CoAl (space group P-6m2), (11-20) facet, film 8.1 angstroms in thickness; MACE-MPA-0 (machine-learned potential); E_surf: 1.88 J/m²
TaVC (space group P3m1), (11-20) surface, 4.5 Å film; PBE (remark: doubtful: it includes the strain energy of another functional's geometry); E_surf: 3.36 J/m²